We ran PET-MAD (a learned potential) on the Si(001)/SiO2 interface (model A) with Si hopping via O-Si⁴⁺-O around site 18 (θ(Si-O-Si) = 144°, 154°) and found that its formation energy (reference: atom in c-Si) is 3.08 eV and its migration barrier Em is 1.85 eV. When C migration along the O–Si⁴⁺–O path in a-SiO2 containing an oxygen vacancy under +1.0% strain (around site 126, Si–O–Si angles 162° and 131°) is calculated with PET-MAD (a learned potential), the formation energy (reference: atom in c-Si) is 3.37 eV and the energy difference for the hop (final minus initial) is -0.477 eV.